| Formula | Symmetry | Case | Theory | Remark | Result |
|---|---|---|---|---|---|
| orthorhombic SrCa2Te3 (001) | Immm, orthorhombic | 13.6 Å slab | HSE | - | mean distance to the nearest neighbour 3.157 Å; distance between the film's outermost nuclei 11.79 Å; shortest distance between two atoms 3.081 Å |
| orthorhombic Mg2PtPd3 (100) | Cmmm, orthorhombic | 6.0 Å slab | r²SCAN | - | mean distance to the nearest neighbour 2.706 Å; distance between the film's outermost nuclei 4.082 Å; shortest distance between two atoms 2.673 Å |
| BiSbSe3 | Pmn21 | sheet, 3 layers | r2SCAN+D3(BJ) | - | mean distance to the nearest neighbour 2.694 Å; height between the outermost atoms 17.49 Å; mean spacing of the layers 6.097 Å |
| rhombohedral Lu2Te3 (lutetium sesquitelluride) | R-3, rhombohedral | (11-20) facet, 7.3 Å slab | HSE | - | mean distance to the nearest neighbour 2.917 Å; distance between the film's outermost nuclei 5.597 Å; shortest distance between two atoms 2.889 Å |
| tetragonal Ga2GeTe (110) | I-42d, tetragonal | 16.8 Å slab | HSE | - | mean distance to the nearest neighbour 2.517 Å; distance between the film's outermost nuclei 15.71 Å; shortest distance between two atoms 2.434 Å |
| tetragonal IrCuZnGa (100) | I-4m2, tetragonal | 9.5 Å slab | r²SCAN | - | mean distance to the nearest neighbour 2.536 Å; distance between the film's outermost nuclei 8.080 Å; shortest distance between two atoms 2.437 Å |
| MgZn2O3 | - | thin film exposing the (10-10) face, ~10 Å thick ({211} of the parent cubic lattice), outermost Zn replaced by Sn | GGA-PBEsol | - | mean distance to the nearest neighbour 2.017 Å; height between the outermost atoms 9.947 Å; distance from a replaced site to the nearest atom of the rest of the film 2.115 Å |
| rhombohedral AgCuZn2 (11-20) | R-3m, rhombohedral | 8.2 Å slab | GGA-PBEsol | - | mean distance to the nearest neighbour 2.523 Å; distance between the film's outermost nuclei 7.142 Å; shortest distance between two atoms 2.412 Å |
| ScGe3 | Cmcm | (001) surface, 9.5 Å film | r²SCAN | - | mean distance to the nearest neighbour 2.582 Å; distance between the film's outermost nuclei 7.930 Å; shortest distance between two atoms 2.457 Å |
| HfSi (hafnium monosilicide) | - | thin film exposing the (001) face, about 8 Å thick, with zirconium in place of the outermost hafnium | GGA-PBEsol | - | mean distance to the nearest neighbour 2.539 Å; height between the outermost atoms 6.745 Å; distance from a replaced site to the nearest atom of the rest of the film 2.617 Å |
| Ta2Pd | Fmmm | (100) surface, 12.7 Å film | r²SCAN | - | mean distance to the nearest neighbour 2.758 Å; distance between the film's outermost nuclei 10.95 Å; shortest distance between two atoms 2.742 Å |
| Mg2RuIn | P63/mmc | (0001) surface, 12.5 Å film | r²SCAN | - | mean distance to the nearest neighbour 2.716 Å; distance between the film's outermost nuclei 11.13 Å; shortest distance between two atoms 2.668 Å |
| trigonal Ti2NbAl3 (11-20) | P-3m1, trigonal | 9.0 Å slab | GGA-PBEsol | - | mean distance to the nearest neighbour 2.662 Å; distance between the film's outermost nuclei 7.155 Å; shortest distance between two atoms 2.606 Å |
| tetragonal TiTa2 (110) | I4/mmm, tetragonal | 7.0 Å slab | r²SCAN | - | mean distance to the nearest neighbour 2.738 Å; distance between the film's outermost nuclei 4.508 Å; shortest distance between two atoms 2.719 Å |
| monoclinic Al5P3As2 (100) | C2, monoclinic | 8.8 Å slab | r²SCAN | - | mean distance to the nearest neighbour 2.368 Å; distance between the film's outermost nuclei 8.205 Å; shortest distance between two atoms 2.328 Å |
| orthorhombic BiPO4 (bismuth(III) phosphate) | Cmcm, orthorhombic | (100) facet, 3.5 Å slab | HSE | - | mean distance to the nearest neighbour 1.645 Å; distance between the film's outermost nuclei 2.411 Å; shortest distance between two atoms 1.528 Å |
| MgSnFeF6 | C2 | (100) surface, 7.9 Å film | HSE | - | mean distance to the nearest neighbour 2.005 Å; distance between the film's outermost nuclei 7.134 Å; shortest distance between two atoms 1.926 Å |
| trigonal CaScCu2Ga2 (11-20) | P-3m1, trigonal | 6.4 Å slab | r²SCAN | - | mean distance to the nearest neighbour 2.599 Å; distance between the film's outermost nuclei 4.489 Å; shortest distance between two atoms 2.424 Å |
| monoclinic Sc3Co2Si4 (010) | C2/m, monoclinic | 7.8 Å slab | r²SCAN | - | mean distance to the nearest neighbour 2.398 Å; distance between the film's outermost nuclei 6.064 Å; shortest distance between two atoms 2.143 Å |
| orthorhombic perovskite cadmium metastannate (001) | - | 11.0 Å slab | HSE | - | mean distance to the nearest neighbour 2.083 Å; distance between the film's outermost nuclei 9.967 Å; shortest distance between two atoms 1.968 Å |
| Sc2S3 | Fddd | (001) surface, 21.8 Å film | HSE | - | mean distance to the nearest neighbour 2.524 Å; distance between the film's outermost nuclei 20.22 Å; shortest distance between two atoms 2.432 Å |
| La5Ag3 | P4/mmm | (110) surface, 13.3 Å film | r²SCAN | - | mean distance to the nearest neighbour 3.178 Å; distance between the film's outermost nuclei 10.96 Å; shortest distance between two atoms 3.070 Å |
| monoclinic SrMn2F6 (010) | C2/m, monoclinic | 8.1 Å slab | HSE | not the ground state | mean distance to the nearest neighbour 2.089 Å; distance between the film's outermost nuclei 6.522 Å; shortest distance between two atoms 1.935 Å |
| hexagonal CsSnSb (11-20) | P63mc, hexagonal | 9.0 Å slab | HSE | - | mean distance to the nearest neighbour 3.165 Å; distance between the film's outermost nuclei 8.260 Å; shortest distance between two atoms 2.736 Å |